Simulation summary

According to HSE06 (relaxed in HSE06), interstitial hydrogen in amorphous gallium zinc oxide (Ga:Zn = 1:1) (N = 162 atoms, sample 7, E<sub>F</sub> − E<sub>CBM</sub> = 0, with respect to ½H<sub>2</sub>) (remark: a learned potential made the glass; the activation energy is too high, to judge by measurements) has an E<sub>form</sub>,min + E<sub>mig</sub> (long-range), charge +1 of 0.84 eV.

At the harmonic transition-state theory on rev-vdW-DF2 level, the reaction RuCp2* + O* → Ru(cyclo[CCHCHCHCH])(Cp)* + OH* on Ru(0001) precovered with 10.1 O per nm² (1.59 nm² surface supercell) (remark: this method missed its lab check on clean surfaces' barriers; the barrier may be too high, as the path starts above the reactants' lowest state; may be too fast, as any rise to the separated fragments isn't counted) shows a log10 of the forward rate constant in s⁻¹ at 200 °C, per site at unit coverages of -1.4, a log10 of the forward rate constant in s⁻¹ at 300 °C, per site at unit coverages of 1.0 and a log10 of the forward rate constant in s⁻¹ at 400 °C, per site at unit coverages of 2.7.

At the r2SCAN level, an O atom (bonded to 1 In and 3 Zn; to 2 In and 2 Zn without the defect; 2.45 Å from the defect) at an O vacancy holding two H (charge +2; as one H on metal and a hydroxyl; the missing O was bonded to 1 In and 3 Zn; nearest metals Zn at 1.9 Å, Zn at 2.0 Å, In at 2.2 Å, Zn at 2.2 Å and Zn at 2.8 Å) in non-crystalline In-Zn oxide of metal composition In:Zn = 1:2 (remark: not checked against measurements; a learned potential made the glass; without the cell's charged background, about 0.2 eV higher per unit of positive charge; with the core hole its sign may differ) shows an O 1s binding energy shift in the initial-state approximation, relative to the O mean in the pristine film of 0.63 eV and an initial-state oxygen 1s core-electron binding energy minus that of the same atom without the defect of 0.48 eV.

At the ωB97X-D3(BJ) level, the gas-phase ligand exchange TaCl5 + Ga(CH3)3 → Ta(CH3)Cl4 + Ga(CH3)2Cl shows a ΔS<sub>TS</sub> (298 K, 1 bar, singlet, step 1 of 2, vs. separated reactants) of -166.9 J/(mol K) and a zero-point energy contribution to the transition-state enthalpy relative to the separated reactants (singlet pathway, step 1 of 2) of 4.1 kJ/mol.

At the r2SCAN level, N on O's site near the interface of amorphous Al2O3 on amorphous In3GaZn2O8 (0.2 Å into the amorphous Al2O3 from interface 1, at a site bonded to 3 Al, Fermi level at the VBM of amorphous In3GaZn2O8, against N2 molecules and O2 molecules) (remark: one site in one model; not checked against measurements) shows a formation energy (q = +1) of 4.66 eV, a formation energy (q = 0) of 5.32 eV and a formation energy (q = -1) of 5.95 eV.

According to HSE06 on r²SCAN geometries, an extra Ni atom in fluorosilicate glass (SiOF) with 7% F (q = 0, mean over supercells) (remark: not checked against measurements; the glass is a bond-switching model; an electronic state is unsure) has an overall barrier to travel 10 Å from the most stable position of 1.12 eV.

According to HSE06, oxygen interstitial (O_i) in a-In-Ga-Zn-O with In:Ga:Zn = 1:3:2 (where the defect of charge 0 is a peroxide species, first O coordinated to Ga at 1.88 Å and Zn at 2.05 Å, second to Zn at 2.13 Å and In at 2.21 Å) (remark: a learned potential made the glass; not checked against measurements, and a related check on crystals missed; a single hole may be bound too weakly; one site in one model; includes a lasting rearrangement of the glass) has an acceptor level (0/-1) below E<sub>c</sub> of 0.64 eV, a double acceptor level (-1/-2) below E<sub>c</sub> of 1.53 eV, an acceptor level (0/-1) above E<sub>v</sub> of 2.18 eV and a double acceptor level (-1/-2) above E<sub>v</sub> of 1.28 eV.

At the RPBE on rescaled rev-vdW-DF2 geometries level, hydrogen interstitial in the subsurface region of Pt(111) (5 H* per cell, areal density 10.6 nm⁻², weakest-binding one moved to its minimum-energy site in the first 2.15 Å under the surface, other H* staying adsorbed) (remark: the same calculation in rev-vdW-DF2 missed its lab check on pure metals) shows an energy with respect to surface-adsorbed H of 0.66 eV.

At the RPBE on r²SCAN geometries level, a Re atom occupying a Ni lattice site (ReNi) in nickel disilicide (NiSi<sub>2</sub>) (Fm-3m, No. 225) (Δμ<sub>i</sub> ≤ 0 and vacancy E<sub>f</sub> ≥ 0 as the only bounds on the rich limits, no limits from other compounds) (remark: not checked against measurements) shows a solution energy of Re under Ni-rich conditions, relative to bulk Re of 0.70 eV and a solution energy of Re under Si-rich conditions, relative to bulk Re of -0.24 eV.

According to rev-vdW-DF2, the reaction SiH3N(CH3)2* → N(CH3)2* + SiH3* on Si-terminated IrSi(011) (axes b < a < c) precovered with 7.6 Cl per nm² (1.57 nm² surface supercell) (remark: this method missed its lab check on clean surfaces' barriers; the layer rearranges into a higher form than its reference, and a lower one may exist; it binds differently on the clean surface; the clean surface's value is doubtful) has a transition-state destabilisation relative to the clean surface, both energies referenced to the gas (positive = less stable) of 2.74 eV.

According to CCSD(T)//ωB97X-D3(BJ), the gas-phase dissociation Si(CH2SiMe3)Cl3 → Si(CH2SiMe3)Cl2 + Cl (remark: not checked against measurements) has a dissociation energy at 0 K of 4.78 eV.

At the PBE0-D3(BJ)/SMD//B3LYP-D4 with no outer waters level, the aqueous conversion of [TiO(C2H6O2)(H2O)3]²⁺ (distorted octahedral, singlet, ligand bound by 2 alcohol OH, protonated at coordinated alcohol O ×2) to [Ti(C2H5O2)(OH)(H2O)4]²⁺ (octahedral, singlet, ligand bound by 1 alcohol O, protonated at alcohol O) (balanced by liquid water; ligand, in any protonation state: ethylene glycol) (remark: not checked against measurements) shows a standard Gibbs energy change (ΔG°, 25 °C) of -0.4 kJ/mol.

At the r²SCAN+rVV10 level, the reaction CBr4(g) → CBr3* + Br* (dissociative adsorption; CBr3 goes to the Ga atom and Br to the N atom) at two bonded surface atoms (bare Ga and bare N) on clean GaN (10-10) facet (surface cell area 1.32 nm²) (remark: not checked against measurements) shows an E<sub>ads</sub> before reaction (negative = bound) of -1.11 eV and a reaction energy with the separated reactants as the zero of energy, to the product of -1.66 eV.

At the HSE06-D3(BJ)//r²SCAN+rVV10 level, the reaction GeH3* → GeH2* + H* (decomposition of an adsorbed fragment; the group's H moves to a surface Ge atom that is three or more bonds from its site) at the two atoms of one dimer (Ge-GeH3 and Ge-H) on otherwise clean Ge(001)-2×1, strained by −1.5% in its plane (2.48 nm² cell) (remark: r2SCAN+rVV10 missed its lab check on barriers; a lower path may exist) shows an energy barrier of 1.33 eV and an activation energy of the reverse reaction of 0.73 eV.

At the r²SCAN molecular dynamics level, one impact of a neutral 25 eV Ar atom on WSe<sub>2</sub> (monolayer) (0 K slab, normal-incidence trajectory whose line lies 1.12 Å from Se at the top and 1.16 Å from W 1.7 Å under the top) (remark: not checked against measurements; one trajectory, not a mean) shows a number of target bonds broken and not re-formed of 0.00.

According to HSE06-D3(BJ)//r²SCAN+rVV10, the etch step (*N)3SiF + Cl(g) → (*N)2SiClF + *N• (Cl• breaking the Si-N back bond, from the Si side) on a-Si<sub>3</sub>N<sub>4</sub> with coverages of 4.3 nm⁻² for F and 4.3 nm⁻² for NH (one Si whose initial neighbour distances are F 1.58, N 1.73, N 1.77, N 1.80 Å, with the 1.80 Å bond the one that breaks, in a 1.16 nm² cell) (remark: one patch of a glass that a learned potential made; one site of one small amorphous model; the surface is metastable, as it has a lower form) has a calculated HOMO–LUMO gap of the thin slab before the step, including surface states of 4.97 eV, a HOMO level of the slab before the etch step (E<sub>vac</sub> = 0) of -6.93 eV, a slab LUMO energy vs. vacuum before the reaction step of -1.96 eV and a calculated transition-state bandgap of the thin slab with surface states of 1.08 eV.